DFT results

| formula | symmetry | method | remark | result |
|---|---|---|---|---|
| MoP2 | C2/m | PET-OMAD-S (machine-learned potential) | - | isotropic shear modulus μ (Hill approximation) 105.4 GPa; Hill Young's modulus EH 264.4 GPa; Poisson's ratio (Hill) 0.254; longitudinal sound velocity vl (polycrystalline) 7.238 km/s; polycrystalline transverse sound velocity 4.156 km/s; elastic Debye temperature θD 566.0 K |
| MgRuO4Cl | C2/m, #12 | SevenNet-l3i5 (machine-learned potential) | - | isotropic shear modulus μ (Hill approximation) 7.26 GPa; Hill Young's modulus EH 18.95 GPa; maximum zone-centre vibrational frequency of the computational cell 864.7 cm⁻¹; Poisson's ratio (Hill) 0.305; longitudinal sound velocity vl (polycrystalline) 3.038 km/s; polycrystalline transverse sound velocity 1.608 km/s |
| nickel platinum bromide (NiPtBr6) | R-3, #148 | hybrid DFT (HSE06) | not the ground state | isotropic shear modulus μ (Hill approximation) 19.99 GPa; Hill Young's modulus EH 50.15 GPa; c11 52.57 GPa; c12 14.26 GPa; c13 27.63 GPa; c33 73.34 GPa |
| intermetallic SrCu4Ag | R3m, #160 | MACE-MPA-0 (machine-learned potential) | - | isotropic shear modulus μ (Hill approximation) 19.08 GPa; Hill Young's modulus EH 51.49 GPa; maximum zone-centre vibrational frequency of the computational cell 223.0 cm⁻¹; mixing energy relative to SrAg5 and SrCu5 in the F-43m structure 23.79 meV atom⁻¹; Poisson's ratio (Hill) 0.349; longitudinal sound velocity vl (polycrystalline) 3.417 km/s |
| AgIr2Sn2 | P-3m1 | MACE-MPA-0 (machine-learned potential) | - | isotropic shear modulus μ (Hill approximation) 33.91 GPa; Hill Young's modulus EH 93.19 GPa; c11 159.6 GPa; c12 102.6 GPa; c13 92.31 GPa; c33 227.1 GPa |
| Sc2Hf2O5Se2 | I4/mmm, #139 | MACE-MPA-0 (machine-learned potential) | - | isotropic shear modulus μ (Hill approximation) 49.00 GPa; Hill Young's modulus EH 130.8 GPa; c11 215.8 GPa; c12 71.65 GPa; c13 103.1 GPa; c33 202.2 GPa |
| intermetallic ZrTiMn4 | F-43m, #216 | PET-OMat-S (machine-learned potential) | - | isotropic shear modulus μ (Hill approximation) 39.67 GPa; Hill Young's modulus EH 110.2 GPa; c11 211.2 GPa; c12 141.2 GPa; c44 43.15 GPa; Poisson's ratio (Hill) 0.388 |
| intermetallic Zr3Ir2RhAl3 | P-62m, #189 | PET-MAD-S 1.6 (machine-learned potential) | - | isotropic shear modulus μ (Hill approximation) 48.92 GPa; Hill Young's modulus EH 132.3 GPa; c11 244.8 GPa; c12 92.52 GPa; c13 145.4 GPa; c33 143.1 GPa |
| KZn4P2As | P4/mmm, #123 | MACE-MPA-0+D3(BJ) (machine-learned potential) | - | isotropic shear modulus μ (Hill approximation) 16.34 GPa; Hill Young's modulus EH 44.01 GPa; c11 95.87 GPa; c12 22.34 GPa; c13 30.63 GPa; c33 74.13 GPa |
| intermetallic TaPtCu4 | F-43m, #216 | SevenNet-l3i5 (machine-learned potential) | - | isotropic shear modulus μ (Hill approximation) 45.02 GPa; Hill Young's modulus EH 125.6 GPa; c11 266.2 GPa; c12 166.7 GPa; c44 42.08 GPa; Poisson's ratio (Hill) 0.395 |
| BaSrNb4O12 (SBN50) | P2/m, #10 | DFT-PBEsol | - | isotropic shear modulus μ (Hill approximation) 55.26 GPa; Hill Young's modulus EH 144.4 GPa; maximum zone-centre vibrational frequency of the computational cell 830.2 cm⁻¹; Poisson's ratio (Hill) 0.306; longitudinal sound velocity vl (polycrystalline) 6.043 km/s; polycrystalline transverse sound velocity 3.194 km/s |
| barium strontium chloride (Ba3SrCl8) | Pm-3m, #221 | PET-MAD-S 1.6 (machine-learned potential) | - | isotropic shear modulus μ (Hill approximation) 13.09 GPa; Hill Young's modulus EH 34.75 GPa; maximum zone-centre vibrational frequency of the computational cell 198.3 cm⁻¹; mixing energy relative to SrCl2 and BaCl2 in the Fm-3m structure 4.342 meV atom⁻¹; Poisson's ratio (Hill) 0.327; longitudinal sound velocity vl (polycrystalline) 3.867 km/s |